formula & symmetry & case & method & remark & result \\
\hline
tantalum & Im$\bar{3}$m & +2.25% shear, axes [001] and [110] & PBEsol & - & density of states within about 0.2 eV of the Fermi level 1.341 states/eV per atom; mean Fermi velocity 6.013 10⁵ m/s; energy relative to the unstrained cell 2.368 meV/atom; shear stress 1.759 GPa \\
CoCu$_4$Nb & F$\bar{4}$3m & lattice parameters set to NbIrCu$_4$ values & r²SCAN & - & density of states within about 0.2 eV of the Fermi level 0.593 states/eV per atom; spin polarisation near the Fermi level 0.77 %; shear modulus (Hill average) 75.18 GPa; Young's modulus (Hill average) 195.5 GPa; elastic constant C11 264.4 GPa; elastic constant C12 112.2 GPa \\
CoZn$_3$ & I4/mmm & lattice parameters set to CoNi$_3$ values & r²SCAN & - & density of states within about 0.2 eV of the Fermi level 0.281 states/eV per atom; mean Fermi velocity 6.032 10⁵ m/s; spin polarisation near the Fermi level -9.65 %; largest spin moment on one atom 1.162 μB \\
Ba2CaN2 & I4/mmm & - & PBEsol & - & density of states within about 0.2 eV of the Fermi level 0.893 states/eV per atom \\
CuNi$_2$Ru$_3$ & P4mm & - & PBEsol & - & density of states within about 0.2 eV of the Fermi level 1.211 states/eV per atom \\
AuSnSb & P3m1 & - & HSE06 & - & density of states within about 0.2 eV of the Fermi level 0.362 states/eV per atom; mean Fermi velocity 13.07 10⁵ m/s \\
AsBaSn & P2$_1$/m & - & LDA & doubtful & density of states within about 0.2 eV of the Fermi level 0.586 states/eV per atom \\
rock-salt HgO & Fm-3m & at 12 GPa & r²SCAN & - & density of states within about 0.2 eV of the Fermi level 0.341 states/eV per atom; mean Fermi velocity 3.223 10⁵ m/s \\
LaPdAl & P-6m2 & - & PBEsol & - & density of states within about 0.2 eV of the Fermi level 0.879 states/eV per atom; mean Fermi velocity 4.109 10⁵ m/s \\
Ni$_2$Sc$_2$Zn & Immm & (010) biaxial strain, ε = -1.5% & r²SCAN & - & density of states within about 0.2 eV of the Fermi level 0.605 states/eV per atom; energy relative to the unstrained cell 4.761 meV/atom; mean in-plane stress, positive in tension -3.032 GPa \\
RuScZn$_5$ & P4/mmm & (001) biaxial strain, ε = -1.2% & MS-PBEl & - & density of states within about 0.2 eV of the Fermi level 0.564 states/eV per atom \\
ordered InAs$_{0.2}$Sb$_{0.8}$ & R$\bar{3}$m & at a pressure of 6 GPa & r²SCAN & - & density of states within about 0.2 eV of the Fermi level 0.547 states/eV per atom \\